Calculated properties

According to r2SCAN+rVV10, RuAl12 [Im-3] has a formation energy of -0.18 eV per atom.

According to HSE, a (11-20)-oriented K2CuIrH6 surface [P-3m1] (8.4 Å film) has a calculated smallest direct gap of 2.608 eV.

At the rev-vdW-DF2 level, a selenium-on-iodine substitution (next to 2 I) in SbI3Cl8 [P-1] (16.7% Se) (remark: doubtful) shows a calculated widest gap near the Fermi level of 0.612 eV.

According to r²SCAN, a (0001)-oriented CoNi2Cu2 surface [P-3m1] (10.2 Å film) has a calculated band gap of 0.00 eV.